crystal  symmetry  functional  frequency of the lowest Γ-point optical mode (negative values denote imaginary frequencies) [cm-1]
Ni2Pd5  I4/mmm  PBEsol  71.71
Nb5Al  Cmmm  PET-MAD-S 1.6 (machine-learned potential)  96.12
Hf4Ru3Ir  I4/mmm  PET-OMAD-S (machine-learned potential)  90.02
F6MoV  R-3  PET-OMat-S (machine-learned potential)  100.5
BaMnO6W  P312  SevenNet-l3i5 (machine-learned potential)  80.18
ordered In0.8Ga0.2P0.8Sb0.2  Imm2  PET-OMat-S+D3(BJ) (machine-learned potential)  40.51
BaGe2Ni  R-3m  MACE-MPA-0 (machine-learned potential)  87.98
ordered Mg0.8Zn0.2In  P-1  PBEsol  45.44